Computed values

When Os substituting for Mg in MgO (charge -1, spin 1/2, about D4h symmetry, nucleus: Mg with 6 O at 1.90 to 2.13 Å, 4.33 Å from the atom with the most spin, mean of 2 alike) is calculated with DD-PBE0 on HSE06 geometries (remark: the isotropic part lacks core polarization), the ²⁵Mg isotropic hyperfine coupling constant is -8.67 MHz and the ²⁵Mg axial hyperfine parameter b (A∥ = a + 2b) is -0.53 MHz.